| crystal | space group | functional | result |
|---|---|---|---|
| DyAu2Si2 | I4/mmm | r2SCAN | Si–Si nearest-neighbor distance 2.29 Å; distance between the nearest gold and silicon atoms 2.54 Å; distance between the nearest dysprosium and silicon atoms 3.21 Å |
| Mg6ScS8 | Fm-3m | r2SCAN | distance between the nearest scandium and sulfur atoms 2.56 Å; distance between the nearest magnesium and sulfur atoms 2.60 Å |
| Ba2Zn3SnGe4 | P-4m2 | r2SCAN | distance between the nearest zinc and germanium atoms 2.59 Å; distance between the nearest tin and germanium atoms 2.76 Å; distance between the nearest barium and germanium atoms 3.44 Å |
| Sc2CrIr5B2 | P4/mbm | r2SCAN | distance between the nearest iridium and boron atoms 2.19 Å; distance between the nearest chromium and iridium atoms 2.63 Å; distance between the nearest scandium and boron atoms 2.66 Å |
| Ca3Sn2Si4O14 | C2/c | r2SCAN | distance between the nearest silicon and oxygen atoms 1.58 Å; distance between the nearest tin and oxygen atoms 2.01 Å; distance between the nearest calcium and oxygen atoms 2.23 Å |
| KUSiO5(OH) | P21 | r2SCAN | distance between the nearest hydrogen and oxygen atoms 0.97 Å; distance between the nearest silicon and oxygen atoms 1.61 Å; distance between the nearest uranium and oxygen atoms 1.82 Å; distance between the nearest potassium and oxygen atoms 2.82 Å |
| CaTi2WO8 | C2/m | r2SCAN | distance between the nearest titanium and oxygen atoms 1.79 Å; distance between the nearest tungsten and oxygen atoms 1.91 Å; distance between the nearest calcium and oxygen atoms 2.29 Å |
| CoAuSn2 | P-3m1 | r2SCAN | distance between the nearest cobalt and tin atoms 2.61 Å; distance between the nearest cobalt and gold atoms 2.68 Å |
| Y3Mg3PtGe2 | P-62m | r2SCAN | distance between the nearest magnesium and platinum atoms 2.75 Å; distance between the nearest magnesium and germanium atoms 2.83 Å; distance between the nearest yttrium and platinum atoms 3.00 Å |
| LaTi2Zn9 | R-3m | r2SCAN | Zn–Zn nearest-neighbor distance 2.51 Å; distance between the nearest titanium and zinc atoms 2.85 Å; distance between the nearest lanthanum and zinc atoms 3.00 Å |
| Sr2MgPd4Sn3 | P-4m2 | r2SCAN | distance between the nearest palladium and tin atoms 2.65 Å; distance between the nearest magnesium and palladium atoms 2.70 Å; distance between the nearest strontium and palladium atoms 3.49 Å |
| Y3MgAg3In2 | Amm2 | r2SCAN | distance between the nearest magnesium and silver atoms 2.76 Å; distance between the nearest silver and indium atoms 2.84 Å; distance between the nearest yttrium and silver atoms 3.08 Å |
| Rb2TiI4Br2 | C2/m | r2SCAN+rVV10 | distance between the nearest titanium and bromine atoms 2.47 Å; distance between the nearest titanium and iodine atoms 2.78 Å; distance between the nearest rubidium and bromine atoms 3.55 Å |
| Ti5GeSb2 | I4/mcm | r2SCAN | Ge–Ge nearest-neighbor distance 2.59 Å; Ti–Ti nearest-neighbor distance 2.59 Å; distance between the nearest titanium and germanium atoms 2.69 Å; distance between the nearest titanium and antimony atoms 2.74 Å |
| HgBi2 | P-3m1 | r2SCAN+rVV10 | Bi–Bi nearest-neighbor distance 3.10 Å; distance between the nearest mercury and bismuth atoms 3.22 Å |
| Fe4Pd3Pt2 | C2/m | r2SCAN | distance between the nearest iron and platinum atoms 2.64 Å; distance between the nearest iron and palladium atoms 2.65 Å |
| TlCuHgCl5 | C2/c | r2SCAN+U+rVV10 | distance between the nearest copper and chlorine atoms 2.24 Å; distance between the nearest mercury and chlorine atoms 2.51 Å; distance between the nearest thallium and chlorine atoms 3.15 Å |
| BaLa5Se6 | C2/m | r2SCAN+rVV10 | distance between the nearest lanthanum and selenium atoms 3.01 Å; distance between the nearest barium and selenium atoms 3.15 Å |
| Hf4RuIr3 | I4/mmm | r2SCAN | distance between the nearest hafnium and iridium atoms 2.72 Å; distance between the nearest hafnium and ruthenium atoms 2.82 Å |
| VMoB3 | Cmcm | r2SCAN | B–B nearest-neighbor distance 1.72 Å; distance between the nearest molybdenum and boron atoms 2.27 Å; distance between the nearest vanadium and boron atoms 2.31 Å |
| Y2PtAgAl4 | Amm2 | r2SCAN | distance between the nearest platinum and aluminum atoms 2.59 Å; Al–Al nearest-neighbor distance 2.62 Å; distance between the nearest silver and aluminum atoms 2.64 Å; distance between the nearest yttrium and platinum atoms 2.91 Å; distance between the nearest yttrium and silver atoms 2.93 Å |
| ilmenite-type silver antimonate | - | r2SCAN | distance between the nearest antimony and oxygen atoms 1.99 Å; distance between the nearest silver and oxygen atoms 2.39 Å |
| Sc4Co3Pt | Pmmm | r2SCAN | distance between the nearest scandium and cobalt atoms 2.69 Å; distance between the nearest scandium and platinum atoms 2.76 Å |
| Ca6Fe2Sn7 | C2/m | r2SCAN | distance between the nearest iron and tin atoms 2.66 Å; Sn–Sn nearest-neighbor distance 2.89 Å; distance between the nearest calcium and iron atoms 3.25 Å; distance between the nearest calcium and tin atoms 3.27 Å |